| Crystal | Symmetry | System | Functional | Remark | Result |
|---|---|---|---|---|---|
| (11-20) ordered AlP0.5As0.5 surface | R3m, rhombohedral | 9.9 Å film | PET-OMAD-S+D3(BJ) (machine-learned potential) | - | surface formation energy 1.16 J/m² |
| Fe | Fm-3m, cubic | - | PBE | doubtful | electronic DOS in a window of about ±0.2 eV centered on the Fermi energy 1.605 states/eV per atom; Fermi velocity averaged over the Fermi surface 3.766 10⁵ m/s |